Fe₅B₂Si (I4/mcm, #140), +1.6% uniaxial strain parallel to [100] | r²SCAN | density of states within about 0.4 eV of the Fermi level 0.541 states/eV per atom | spin polarisation near the Fermi level -42.15 % | largest spin moment on one atom 2.596 μB | energy relative to the unstrained cell 2.067 meV/atom | uniaxial stress, positive in tension 4.080 GPa